Calculated properties

The reaction HfCp(NMe2)3 → Hf(C5H5)(NMe2)2* + NMe2* (HfCp(NMe2)3 = (cyclopentadienyl)tris(dimethylamido)hafnium) on bare cubic TaN(100), distorted (1.54 nm² cell) was studied in optB88-vdW//r2SCAN+rVV10 (remark: r2SCAN+rVV10 missed its lab check on barriers; a structure isn't fully relaxed; its electronic state is in doubt; the ideal slab's distortion is peculiar to this cell), where its ETS − E(separated reactants) equals -2.68 eV. Within optB88-vdW//r2SCAN+rVV10, the reaction [C4H9S]* + WOCl4 → Cl* + [C4H9S]WOCl3 at a full inhibitor layer of butanethiol (bound by BuSH → C4H9S* + ½ H2; 5.6 per nm²) on TiN(100) (clean surface) (simulation cell cross-section 1.78 nm²) (remark: not checked against measurements; from a constrained structure, not a true saddle; the reference layer relaxed to a lower form; the top may be a constrained point on the way into the layer) is found to have an ETS − E(separated reactants) of 1.10 eV. The reaction O-H* + MoCl5 → O-MoCl4* + HCl at a full inhibitor layer of (dimethylamino)dimethyl(3,3,3-trifluoropropyl)silane (bound by SiMe2(C2H4CF3)(NMe2) + H* → SiC5H10F3* + C2H7N; 2.1 per nm²) on amorphous SiO2 with 4.1 OH/nm² (simulation cell cross-section 1.45 nm²) was studied in r2SCAN+rVV10 (remark: not checked against measurements; an unconfirmed saddle; one patch of a glass that a learned potential made; the slab has a lower form), where its ETS − E(separated reactants) equals 0.48 eV, its activation barrier relative to the adsorbed state equals 1.11 eV and its ΔE‡ shift of the TS level by the inhibitor (inhibited − uninhibited, best site on each) equals 0.89 eV. The reaction Ru(tmm)(CO)3 → Ru(tmm)(CO)2* + CO (Ru(tmm)(CO)3 = tricarbonyl(trimethylenemethane)ruthenium) at a full inhibitor layer of (dimethylamino)trimethylsilane (bound by SiMe3(NMe2) + H* → SiC3H9* + C2H7N; 2.8 per nm²) on wurtzite CoO(0001) with 5.7 bridging OH per nm² (a model of cobalt's native oxide) (1.40 nm² cell) was studied in r2SCAN+rVV10 (remark: not checked against measurements; from a constrained structure, not a true saddle), where its ETS − E(separated reactants) equals 3.35 eV, its activation barrier relative to the adsorbed state equals 3.73 eV and its ΔE‡ shift of the TS level by the inhibitor (inhibited − uninhibited, best site on each) equals 2.66 eV. The reaction O-H* + Ru(tmm)(CO)3 → O-Ru(CO)3(tmm·H)* (Ru(tmm)(CO)3 = tricarbonyl(trimethylenemethane)ruthenium) at a full inhibitor layer of bis(dimethylamino)dimethylsilane (bound by SiMe2(NMe2)2 + H* → SiC4H12N* + C2H7N; 2.0 per nm²), less one molecule per cell, on amorphous MoO3 with 4.1 OH per nm² (a model of molybdenum's native oxide) (1.46 nm² cell) was studied in optB88-vdW//r2SCAN+rVV10 (remark: not checked against measurements; an unconfirmed saddle; one patch of a glass that a learned potential made), where its ETS − E(separated reactants) equals 0.26 eV, its activation barrier relative to the adsorbed state equals 1.41 eV and its ΔE‡ shift of the TS level by the inhibitor (inhibited − uninhibited, best site on each) equals 0.26 eV. The reaction SiH3(NiPr2) → SiH3* + NiPr2* (SiH3(NiPr2) = (diisopropylamino)silane) at a full inhibitor layer of butanethiol (bound by BuSH → C4H9S* + ½ H2; 6.1 per nm²), less one molecule per cell, on bare W(110) (1.48 nm² cell) was studied in optB88-vdW//r2SCAN+rVV10 (remark: not checked against measurements; from a constrained structure, not a true saddle; the reference layer relaxed to a lower form), where its ETS − E(separated reactants) equals 3.82 eV, its activation barrier relative to the adsorbed state equals 4.50 eV and its ΔE‡ shift of the TS level by the inhibitor (inhibited − uninhibited, best site on each) equals 6.23 eV. The reaction Hf(NMe2)4 → C8H23HfN4* + H* (by C-H scission; Hf(NMe2)4 = tetrakis(dimethylamido)hafnium) at a full inhibitor layer of 1,3-diisopropylimidazol-2-ylidene (bound by IiPr → IiPr*; 1.3 per nm²), less one molecule per cell, on bare Cu(111) (1.48 nm² cell) was studied in rev-vdW-DF2//r2SCAN+rVV10 (remark: not checked against measurements; an unconfirmed saddle), where its ETS − E(separated reactants) equals -0.32 eV and its activation barrier relative to the adsorbed state equals 0.72 eV. The reaction MoCl5 → MoCl4* + Cl* at a full inhibitor layer of trimethoxy(propyl)silane (bound by Si(nPr)(OMe)3 + H* → SiC5H13O2* + CH4O; 2.5 per nm²) on amorphous HfO2 with 6.7 OH per nm² (1.19 nm² cell) was studied in HSE06-D3(BJ)//r2SCAN+rVV10 (remark: not checked against measurements; from a constrained structure, not a true saddle; one patch of a glass that a learned potential made), where its ETS − E(separated reactants) equals 0.42 eV and its ΔE‡ shift of the TS level by the inhibitor (inhibited − uninhibited, best site on each) equals 3.32 eV. Within optB88-vdW//r2SCAN+rVV10, the reaction [C4H9S]* + TiI4 → I* + [C4H9S]TiI3 at a full inhibitor layer of butanethiol (bound by BuSH → C4H9S* + ½ H2; 5.7 per nm²) on bare Ru(0001) (1.57 nm² cell) (remark: not checked against measurements; a higher saddle may lie on the way; an inhibitor lifts off the surface, over an unknown barrier; includes a rearrangement of the surface; the top may be a constrained point on the way into the layer) is found to have an ETS − E(separated reactants) of 1.87 eV. The reaction Ru(EtCp)2 → C14H17Ru* + H* (by C-H scission, on the surface's metal atoms; Ru(EtCp)2 = bis(ethylcyclopentadienyl)ruthenium) at a full inhibitor layer of (dimethylamino)trimethylsilane (bound by SiMe3(NMe2) → SiC5H14N* + ½ H2; 2.0 per nm²), less one molecule per cell, on bare W2N(001) with the tetragonal β-Mo2N structure (simulation cell cross-section 1.46 nm²) was studied in optB88-vdW//r2SCAN+rVV10 (remark: not checked against measurements; an unconfirmed saddle; its electronic state is in doubt; the slab has a lower form), where its ETS − E(separated reactants) equals -0.45 eV, its activation barrier relative to the adsorbed state equals 0.44 eV and its ΔE‡ shift of the TS level by the inhibitor (inhibited − uninhibited, best site on each) equals 2.96 eV. Within HSE06-D3(BJ)//r2SCAN+rVV10, the reaction Ru(tmm)(CO)3 → Ru(tmm)(CO)2* + CO (Ru(tmm)(CO)3 = tricarbonyl(trimethylenemethane)ruthenium) on bare amorphous Al2O3 (1.11 nm² cell) (remark: r2SCAN+rVV10 missed its lab check on barriers; one patch of a glass that a learned potential made) is found to have an ETS − E(separated reactants) of -0.11 eV. Within r2SCAN+rVV10, the reaction [C6H5N]H* + Ru(EtCp)2 → [C6H5N]Ru(EtCp)* + EtCpH (Ru(EtCp)2 = bis(ethylcyclopentadienyl)ruthenium) at a full inhibitor layer of aniline (bound by aniline + OH* → C6H6N* + H2O; 4.3 per nm²) on amorphous InGaZnO4 with 6.9 OH/nm² (simulation cell cross-section 1.16 nm²) (remark: not checked against measurements; from a constrained structure, not a true saddle; its electronic state is in doubt; one patch of a glass that a learned potential made; the slab has a lower form) is found to have an ETS − E(separated reactants) of 5.69 eV and an activation barrier relative to the adsorbed state of 6.46 eV.